DFT results

Rh5Sn in Cmmm, orthorhombic, neutral tin vacancy, Rh-rich environment, 36 atoms per supercell; r2SCAN+D3(BJ)-ATM; formation energy E_f: 2.45 eV
Cd3S3TeZn in Pm, monoclinic; PET-MAD-S 1.6 (machine-learned potential); bulk modulus K: 56 GPa
AuS2Tl(100) slab in P4/mbm, tetragonal, thickness t = 11.1 Å; HISS+SOC; computed energy band gap: 1.15 eV
hcp elemental iron, substitutional zirconium, 1-in-36 replacement; DFT (r2SCAN); near-Fermi-level density of states (DOS, window half-width ≈ 0.4 eV): 1.002 states/eV per atom; spin polarization near EF: -69.86 %; largest atomic spin magnetic moment: 2.706 μ_B
PtS3SnTe in Cm, monoclinic, neutral sulfur vacancy (site 3 of 6), 24-site supercell, all Δμ = 0 relative to the elemental phases; r2SCAN+D3(BJ); formation energy E_f: 2.11 eV
BaGe2IrRu in I-4m2, tetragonal; hybrid DFT (HSE06); near-Fermi-level density of states (DOS, window half-width ≈ 0.2 eV): 0.315 states/eV per atom
AgInLa4 in P4/mmm, tetragonal; HSEsol; computed energy band gap: 0.00 eV
HfVS2Se2, neutral V vacancy in a sheet, 36-atom cell; DFT-PBEsol; near-Fermi-level density of states (DOS, window half-width ≈ 0.4 eV): 0.425 states/eV per atom; spin polarization near EF: 24.88 %; net magnetic moment of the simulation cell (spin only): 2.742 μ_B; largest atomic spin magnetic moment: 1.135 μ_B
Pb2CdSnTe4 in P4mm; DFT-PBEsol; near-Fermi-level density of states (DOS, window half-width ≈ 0.4 eV): 0.187 states/eV per atom
TaZn8(100) slab in I4/mmm, tetragonal, thickness t = 12.3 Å; hybrid DFT (HSE06); workfunction: 4.14 eV
Ge6MoNb2(001) slab in C222, orthorhombic, thickness t = 13.4 Å; DFT (LDA) (remark: doubtful: it includes the strain energy of another functional's geometry); surface energy γ: 1.95 J/m^2
BrCs2I5K4 in Amm2, orthorhombic; DFT (r2SCAN); average nearest-neighbor distance around I (CN = 6): 3.672 Å
VPt2SSe5 in Cm, sheet, 1 layer; r2SCAN+D3(BJ); formation energy per atom: -0.46 eV/atom
Heusler Rh2CuSn in Fm-3m, (110) surface, 4.3 Å film; DFT-PBEsol; workfunction: 4.84 eV
Be2Re(10-10) slab in P63/mmc, hexagonal, thickness t = 11.3 Å; HISS; workfunction: 4.69 eV
HfTa3Si2 in Fmm2, (110) surface, 6.6 Å film; AM05; near-Fermi-level density of states (DOS, window half-width ≈ 0.2 eV): 0.888 states/eV per atom
Ti5Sb3 in P63/mcm, Hf substituting for Ti (8-fold site), 1 in 20; DFT (r2SCAN); near-Fermi-level density of states (DOS, window half-width ≈ 0.4 eV): 0.742 states/eV per atom; spin polarization near EF: 14.04 %; net magnetic moment of the simulation cell (spin only): 6.983 μ_B; largest atomic spin magnetic moment: 0.550 μ_B
Al4Fe7Ge6 in Im-3m, cubic, substitutional manganese on the iron site (6-fold site), 1-in-14 replacement; PBEsol+DMFT; maximum dynamically screened moment of a d shell in the paramagnetic state: 1.898 μ_B; max. instantaneous d moment: 2.519 μ_B
LaRhAsF in P4/nmm, (101) surface, 7.3 Å film; DFT (r2SCAN); average nearest-neighbor distance ⟨dNN⟩: 2.430 Å; extent of the slab's atomic coordinates along the surface normal: 6.297 Å; shortest interatomic distance: 2.378 Å
Se4Sn3 in C2/m, monoclinic; DFT-PBEsol; bulk modulus K: 43 GPa
silver monochloride(11-20) slab in R3m, rhombohedral, thickness t = 8.4 Å; HISS; computed smallest direct gap: 3.725 eV; vs measured: bulk AgCl (Fm-3m): smallest direct gap 5.15 eV
Cu2PdSc8(110) slab in C2/m, monoclinic, thickness t = 4.5 Å; hybrid DFT (HSE06) (remark: doubtful: it includes the strain energy of another functional's geometry); surface energy γ: 1.40 J/m^2
HfNbTa(11-20) slab in P3m1, trigonal, thickness t = 11.7 Å; DFT-PBEsol; workfunction: 4.63 eV
AsAu2Ca2Sb(11-20) slab in P3m1, trigonal, thickness t = 9.0 Å; DFT-PBEsol; EA: 3.32 eV